First-principles data

DFT-PBE predicts that CoSnO$_{3}$ (cobalt metastannate) [R$\bar{3}$] has an E$_{f}$ of -1.15 eV atom⁻¹.

optB86b-vdW predicts that Pb$_{5}$S$_{4}$Te [R$\bar{3}$m] (remark: doubtful) has a hole eff. mass (directional harmonic avg.) of 0.146 m_0.

vdW-DF-cx gives Ag substituting for Cd (site 2 of 3) in BaCd11 [I41/amd] (1 in 22) (remark: doubtful: it includes the strain energy of another functional's geometry) a ΔE$_{sub}$ of 0.03 eV.

DFT-PBE gives a neutral O interstitial in Ge$_{6}$Si$_{3}$Sn [R3m] (supercell size: 30 atoms, reference: pure elements) (remark: doubtful: it relaxed to a cell whose proportions differ from the given one's by over 8%) a defect formation energy of -2.21 eV.